Calculated properties

wurtzite-structure GaN containing 12.5 at.% beryllium and 12.5 at.% hafnium relative to total cations (0 GPa, Ga36Be6Hf6N48 quasirandom supercell, single configuration) was studied in DFT (LDA) (remark: the same calculation in r2SCAN+rVV10 missed its lab check), where its optical permittivity perpendicular to c equals 6.02 and its optical permittivity along c equals 6.27.